Simulation summary

Te incorporated on the S sublattice (Te_{S}) in rock-salt yttrium monosulfide (1 in 16) was studied in SCAN (remark: doubtful: it includes the strain energy of another functional's geometry), where its substitution energy equals 2.29 eV.
TiTa5Al2C4 [P-3m1] was studied in r2SCAN+SOC, where its energy of formation equals -0.75 eV per atom.
Y substituting for Sc in Sc2HfN2 [R-3m] (1 in 14) was studied in r2SCAN+rVV10+SOC, where its density of states within about 0.4 eV of the Fermi level equals 0.526 states/eV per atom.
a (1 1 0)-oriented AgCuScY surface [F-43m, No. 216] (9.7 Å film) was studied in DFT (PBEsol), where its work function equals 3.38 eV.
Within DFT (PBEsol), PSbSr3 [Pmmn, No. 59] is found to have a mean electron mass of 0.43 electron masses.
Within r2SCAN meta-GGA, a neutral Ga monovacancy (V_{Ga}) (site 1 of 4) in AsGa2InSb2 [Pm, No. 6] (24-atom cell, from the pure elements) is found to have a defect formation energy of 2.24 eV.
BiK2LaSe4 [P2/m, No. 10] was studied in HSE06 hybrid DFT, where its volume equals 31.5 Å³ per atom.
Ge incorporated on the Ga sublattice (Ge_{Ga}) in GaMg2O6Pt [R3, No. 146] (1 in 4) was studied in OFR2 (remark: doubtful: it includes the strain energy of another functional's geometry), where its substitution energy equals -0.49 eV.
Within DFT (PBEsol), a neutral Pd monovacancy (V_{Pd}) in MnNi4Pd [F-43m, No. 216] (24-atom cell) is found to have a mean outward shift of the defect site's first shell of neighbours of -0.009 Å and a largest shift of a host atom of 0.025 Å.
SrIr2In2 [I4/mmm] was studied in DFT (PBEsol), where its density of states within about 0.4 eV of the Fermi level equals 0.535 states/eV per atom.
Within r2SCAN meta-GGA, Br2I4Rb2Tc [C2/m, No. 12] is found to have an energy of formation of -1.05 eV per atom.
W incorporated on the Mg sublattice (W_{Mg}) (6-fold site) in Mg3Nb6O11 [P-3m1, No. 164] (1 in 6) was studied in r2SCAN+rVV10, where its net spin moment of the cell equals 2.001 μB and its largest spin moment on one atom equals 1.044 μB.
a (1 1 0)-oriented AgMgSn surface [F-43m, No. 216] (13.7 Å film) was studied in r2SCAN+SOC, where its density of states within about 0.2 eV of the Fermi level equals 0.475 states/eV per atom.
C2Ge3La2SiTa4 [I4mm, No. 107] was studied in optB86b-vdW, where its density of states within about 0.4 eV of the Fermi level equals 0.546 states/eV per atom.
a (1 0 1)-oriented ordered PbS0.5Se0.5 surface [P4/nmm, No. 129] (12.3 Å film) was studied in HSE06 hybrid DFT, where its electron affinity equals 3.61 eV.
Within r2SCAN meta-GGA, a neutral Se-on-S antisite (site 2 of 5) in a sheet of Hf2SnS5Se (27-atom cell, from the pure elements) is found to have a defect formation energy of 0.22 eV.
Within DFT (PBEsol), a (0 1 0)-oriented Se3Sn2Sr surface [Pmc21, No. 26] (11.0 Å film) is found to have a calculated band gap of 0.73 eV.
a (1 1 1)-oriented Hf6In2S surface [Fm-3m, No. 225] (10.5 Å film) was studied in PET-OMAD-S+D3(BJ) (machine-learned potential), where its surface energy equals 2.31 J/m².
Ge incorporated on the Al sublattice (Ge_{Al}) in silver aluminum selenide [P3m1, No. 156] (25% Ge) was studied in r2SCAN meta-GGA, where its lattice constant a equals 3.752 Å, its lattice constant c equals 7.137 Å, its mean distance from the doped site to its 6 nearest neighbours equals 2.663 Å and its change in volume per atom equals 1.630 %.
Sn incorporated on the Ga sublattice (Sn_{Ga}) in GaSi2Ta5 [Fmmm, No. 69] (1 in 4) was studied in r2SCAN+SOC, where its density of states within about 0.4 eV of the Fermi level equals 0.265 states/eV per atom.
A neutral Co vacancy in CdCoC2O6 [R-3] (40-atom cell) was studied in DFT (PBEsol), where its mean outward shift of the defect site's first shell of neighbours equals 0.198 Å and its largest shift of a host atom equals 0.338 Å.
H2INa3 [Immm, No. 71] was studied in MACE-MPA-0 (machine-learned potential), where its bulk modulus equals 14 GPa.
The (001) surface of Sr8N4O [F-43m] (16.2 Å film) was studied in rSCAN, where its calculated band gap equals 0.00 eV.
Within HSE06 hybrid DFT, the (100) surface of VAlO3 [P21/m] (9.8 Å film) (remark: not the ground state) is found to have an ionization potential of 6.12 eV.